| Formula | Space group | Theory | Volume [Å³/atom] |
|---|---|---|---|
| W3Ti3CN5 | P3m1, no. 156 | PBEsol | 9.7 |
| ZnCdGeO4 | P2/m, no. 10 | PBEsol | 10.7 |
| Nb6C5N | P-31m, no. 162 | r2SCAN | 11.1 |
| SnCdCs2TeSe3 | Cmm2, no. 35 | HSE06 | 36.3 |